Zn2PdO4 (space group Imma) | HSE06+SOC | σ/τ (undoped, 900 K) 0.00056 ×10¹⁸ per Ω m s
B2 AlIr (space group Pm-3m) | HSE06+SOC | σ/τ (undoped, 300 K) 300 ×10¹⁸ per Ω m s | σ/τ (undoped, 600 K) 300 ×10¹⁸ per Ω m s | σ/τ (undoped, 900 K) 300 ×10¹⁸ per Ω m s
monoclinic Se<sub>3</sub>Th (space group P2<sub>1</sub>/m) | r2SCAN+SOC (remark: The undoped crystal's own electrons and holes change the coefficient by 10 μV/K or more up to 10¹⁸ per cm³ at 900 K, and the second set's often at heavier doping and lower temperature too. Those values hang on the gap, and on giving electrons and holes the same relaxation time. r2SCAN usually makes a gap too narrow. HSE06 gives these bands a gap of 2.04 eV) | electrical conductivity per relaxation time σ/τ of the undoped material in its most conductive direction at 900 K 0.0094 ×10¹⁸ per Ω m s | relaxation-time-normalized conductivity at 900 K (undoped, second-highest principal value) 0.00078 ×10¹⁸ per Ω m s | relaxation-time-normalized conductivity at 900 K (undoped, third-highest principal value) 0.00017 ×10¹⁸ per Ω m s
chalcopyrite As<sub>2</sub>SnZn (space group I-42d) | r2SCAN+SOC (remark: The undoped crystal's own electrons and holes change the coefficient by 10 μV/K or more up to 10¹⁸ per cm³ at 600 K and up to 10¹⁹ at 900 K, and the second set's often at heavier doping and lower temperature too. Those values, of which some even have their sign reversed, hang on the gap, and on giving electrons and holes the same relaxation time. r2SCAN usually makes a gap too narrow. HSE06 gives these bands a gap of 0.71 eV) | σ/τ (undoped, 300 K) 0.0036 ×10¹⁸ per Ω m s | σ/τ (undoped, 600 K) 0.15 ×10¹⁸ per Ω m s | σ/τ (undoped, 900 K) 0.62 ×10¹⁸ per Ω m s